[r²SCAN] chalcopyrite cadmium silicon arsenide, manganese on the silicon site, 25% Mn-doped: total magnetization of the cell = 3 Bohr magnetons, maximum spin magnetic moment on a single atom = 3.703 Bohr magnetons
[vdW-DF3-opt2] Ag3Te2 [P2], gold on the silver site (10-fold site), substitution level 1/18: mean density of states in a window of roughly ±0.4 eV centred on E_F = 0.476 states/eV per atom